First-principles data

When Ta2MoMn intermetallic (Fm-3m, No. 225) is calculated with r2SCAN, the C11 is 406 GPa, the C12 is 131 GPa and the C44 is 67.2 GPa.
When LaIr4Ga6 intermetallic (P-6m2, No. 187) is calculated with r2SCAN, the C11 is 223 GPa, the C12 is 134 GPa, the C13 is 134 GPa, the C33 is 213 GPa and the C44 is 51.8 GPa.
We ran r2SCAN on Mg4RhPtIn2 (P-6m2) and found that its C11 is 150 GPa, its C12 is 101 GPa, its C13 is 39.8 GPa, its C33 is 131 GPa and its C44 is 22.4 GPa.
When potassium oxopentachloromolybdate(V) (Pnma, No. 62) is calculated with r2SCAN+U+rVV10, the C44 is 13.5 GPa, the C55 is 7.5 GPa and the C66 is 12.7 GPa.
We ran r2SCAN on Zr2TiIr2In3 intermetallic (Amm2, No. 38) and found that its C44 is 55.3 GPa, its C55 is 77.3 GPa and its C66 is 76.0 GPa.
We ran r2SCAN on Y6ScAl2 intermetallic (C2/m, No. 12) and found that its C11 is 80.6 GPa, its C12 is 33.4 GPa, its C13 is 29.3 GPa, its C22 is 85.9 GPa, its C23 is 35.4 GPa and its C33 is 81.8 GPa.
We ran r2SCAN on Ca4Au3In (Pmmm) and found that its C11 is 80.2 GPa, its C12 is 34.7 GPa, its C13 is 38.5 GPa, its C22 is 87.4 GPa, its C23 is 25.7 GPa and its C33 is 90.9 GPa.
When magnesium hafnium nitride (MgHf4N5) (I4/m, No. 87) is calculated with r2SCAN, the C16 is 20.6 GPa.
When La2PdGa intermetallic (Amm2, No. 38) is calculated with r2SCAN, the C11 is 70.2 GPa, the C12 is 50.0 GPa, the C13 is 40.7 GPa, the C22 is 66.0 GPa, the C23 is 60.6 GPa and the C33 is 61.7 GPa.
We ran r2SCAN+U on Cu3Fe2(SeO3)6 (P21/c, No. 14) and found that its C11 is 121 GPa, its C12 is 32.4 GPa, its C13 is 33.8 GPa, its C22 is 61.3 GPa, its C23 is 47.1 GPa and its C33 is 143 GPa.
When Ca2AuZn intermetallic (P21/m, No. 11) is calculated with r2SCAN, the C46 is -1.2 GPa.
We ran r2SCAN on calcium cobalt boride (Ca2Co5B4) (Fmmm, No. 69) and found that its C11 is 325 GPa, its C12 is 86.3 GPa, its C13 is 98.5 GPa, its C22 is 248 GPa, its C23 is 125 GPa and its C33 is 344 GPa.
When Zr2Ni3Al intermetallic (P63/mmc, No. 194) is calculated with r2SCAN, the C11 is 291 GPa, the C12 is 81.4 GPa, the C13 is 99.9 GPa, the C33 is 287 GPa and the C44 is 47.8 GPa.
We ran r2SCAN on Ba3Ca2Mg3 intermetallic (Immm, No. 71) and found that its C11 is 22.2 GPa, its C12 is 11.6 GPa, its C13 is 12.4 GPa, its C22 is 36.7 GPa, its C23 is 2.2 GPa and its C33 is 31.0 GPa.
When tantalum niobium carbide (TaNb5C6) (C2/m, No. 12) is calculated with r2SCAN, the C46 is 46.0 GPa.
When YbPdGa2 intermetallic (Cmcm, No. 63) is calculated with r2SCAN, the C44 is 38.9 GPa, the C55 is 61.9 GPa and the C66 is 22.5 GPa.
When Sc4Sb2PS (P2/m) is calculated with r2SCAN, the C11 is 145 GPa, the C12 is 42.5 GPa, the C13 is 59.7 GPa, the C22 is 145 GPa, the C23 is 60.4 GPa and the C33 is 143 GPa.
When Hf3Ti2Sn3 (P63/mcm) is calculated with r2SCAN, the C11 is 214 GPa, the C12 is 124 GPa, the C13 is 47.2 GPa, the C33 is 253 GPa and the C44 is 55.4 GPa.
When Ni3Cu4Zn intermetallic (C2/m, No. 12) is calculated with r2SCAN, the C46 is -36.4 GPa.
When K2CdO2 (Pbcn) is calculated with r2SCAN, the C44 is 24.3 GPa, the C55 is 11.3 GPa and the C66 is 19.9 GPa.
When C3H5LiO4 (P21/c, No. 14) is calculated with r2SCAN+rVV10, the C11 is 40.8 GPa, the C12 is 13.8 GPa, the C13 is 26.1 GPa, the C22 is 34.7 GPa, the C23 is 17.0 GPa and the C33 is 48.0 GPa.
When nickel chromium vanadium oxide (NiCrV4O12) (P1, No. 1) is calculated with r2SCAN+U, the C11 is 118 GPa, the C12 is 53.3 GPa, the C13 is 59.6 GPa, the C22 is 143 GPa, the C23 is 41.1 GPa and the C33 is 126 GPa.
We ran r2SCAN on Ta5W intermetallic (C2/m, No. 12) and found that its C46 is -2.1 GPa.
When BaCa2 intermetallic (Immm, No. 71) is calculated with r2SCAN, the C44 is 13.3 GPa, the C55 is 2.5 GPa and the C66 is 13.8 GPa.